Calculated properties

iron monoaluminide (Imma), at 4 GPa by DFT (r2SCAN) (remark: doubtful: the cells may differ in a second way, such as a distortion that only some of them made, so their differences needn't come from the stated change) → longest Fe bond length in the first coordination shell 3.106 Å, relative volume change -2.009 %
AgBS2 (C2/m) by HISS → DOS near EF (about ±0.2 eV) 0.216 states/eV per atom
MgHfRuRh (F-43m) by DFT-PBEsol → bulk modulus K 174 GPa
Ba2CuZn (R3m) by MS-PBEl → calculated E_gap 0.0 eV
Zr2TeSe6 (C2/m) by OFR2 → calculated min. direct gap 0.818 eV
B7P2Bi3Sb2 (R3m) by hybrid DFT (HSE06) → calculated E_gap 0.7 eV
PbSc2GeO6 (R3) by DFT (r2SCAN) → E_f -2.6 eV atom⁻¹
2H beta-CuCNS, +0.5% biaxial strain in the (10-10) plane by optPBE-vdW → E(ε) − E(0) 0.249 meV per atom, mean biaxial stress (tension positive) 0.542 GPa
C3FN (P2_1/m) by PET-OMAD-S+D3(BJ) (machine-learned potential) → mean atomic volume 16 Å³ per atom
NaLiTe (F-43m) by mTASK → reciprocal of the direction-averaged inverse hole effective mass 0.860 m_0
Co3Ge (Pm-3m) by r2SCAN+SOC → total magnetic moment per atom 1.2 μ_B/atom
Li2Cu (I4/mmm), on the lattice of Ag2Cu by PBEsol+SOC → calculated E_gap 0.0 eV
IrPtCuGa (F-43m) by DFT-PBEsol → elastic stiffness coefficient c44 116.4 GPa, free-carrier plasma energy averaged over all directions 5.616 eV, ρ0λ averaged over transport directions 11.91 10⁻¹⁶ Ω m², ν (Hill average) 0.366, longitudinal wave velocity of the polycrystalline aggregate 4.550 km/s, aggregate shear-wave velocity VS 2.091 km/s
LiLuSeTe (P3m1) by PET-MAD-S 1.6 (machine-learned potential) → lowest q = 0 optical phonon frequency ν_opt (minus sign if imaginary) 83.17 cm⁻¹, average lattice thermal conductivity at 300 K 7.573 W/m-K, 300 K lattice thermal conductivity (LTC) transverse to the c axis 9.620 W/m-K, κL along the c axis at 300 K 3.479 W/m-K, average κL at 300 K (isotopically pure) 7.706 W/m-K
In2Al3As5 (R3m) by r2SCANh+SOC → calculated E_gap 1.6 eV
Mg2Zn3S4Te (R3m), +0.75% biaxial strain in the (0001) plane by DFT (r2SCAN) → lowest q = 0 optical phonon frequency ν_opt (minus sign if imaginary) 31.26 cm⁻¹